Compound  Functional  Remark  Result
surface reaction WOF₂_ads → WOF_ads + F_ads on single-crystal W(110)  optB88-vdW//rev-vdW-DF2  the same calculation in rev-vdW-DF2 missed its lab check  activation barrier relative to the adsorbed reactant 0.16 eV; apparent activation barrier, referenced to the gas-phase reactant -4.45 eV
reaction Ru(EtCp)2* → Ru(cyclo[C(CHCH3)CHCHCHCH])(EtCp)* + H* on Ru(10-11)  optB88-vdW//rev-vdW-DF2  the same calculation in rev-vdW-DF2 missed its lab check  activation barrier relative to the adsorbed reactant 0.51 eV; apparent activation barrier, referenced to the gas-phase reactant -1.09 eV
the reaction Ni(CH3N(CH3)CH2CHN(CH3)CH3)* → Ni* + CH3N(CH3)CH2CHN(CH3)CH3* on Al/Ni-terminated NiAl(110)  r2SCAN+rVV10//rev-vdW-DF2  the same calculation in rev-vdW-DF2 missed its lab check; the saddle has no imaginary mode on a rigid slab; DFT didn't follow the whole path  activation barrier relative to the adsorbed reactant 1.36 eV
Cl atom transfer from adsorbed SiCl₃N(CH₃)₂ to the Si-terminated (112) surface of tetragonal WSi₂, leaving SiCl₂N(CH₃)₂*  r2SCAN+rVV10//rev-vdW-DF2  the same calculation in rev-vdW-DF2 missed its lab check  activation barrier relative to the adsorbed reactant 0.70 eV; apparent activation barrier, referenced to the gas-phase reactant -0.37 eV